* reaction Al(dmap)Cl* → Al(dmap)* + Cl* on Al/Cu-terminated η2-CuAl(001) (axes b < c < a), dmap: 1-dimethylamino-2-propoxide: RPBE//rev-vdW-DF2 (remark: the saddle has no imaginary mode on a rigid slab) reaction barrier measured from the adsorbed reactant 0.47 eV
* the reaction NH2* → NH* + H* on Ru(10-15) precovered with 8.9 NH per nm², 1.35 nm² cell: optB88-vdW//rev-vdW-DF2 (remark: the same calculation in rev-vdW-DF2 missed its lab check on clean surfaces' barriers) reaction barrier measured from the adsorbed reactant 1.68 eV, difference in gas-referenced transition-state energy between the covered and clean surfaces (covered − clean) 1.09 eV
* the reaction SiClN(CH3)2* → N(CH3)2* + SiCl* on Ni/Si-terminated NiSi(010) (axes b < a < c): r2SCAN+rVV10//rev-vdW-DF2 (remark: the same calculation in rev-vdW-DF2 missed its lab check) reaction barrier measured from the adsorbed reactant 0.37 eV
* ligand-loss step Al(dmap)I2* → AlI2* + dmap* on the Al-terminated (100) facet of NiAl, dmap: 1-dimethylamino-2-propoxide: r2SCAN+rVV10//rev-vdW-DF2 (remark: the same calculation in rev-vdW-DF2 missed its lab check; close to its periodic image, so may depend on the cell's size) reaction barrier measured from the adsorbed reactant 0.81 eV, E_TS − E(gas-phase reactant) -2.27 eV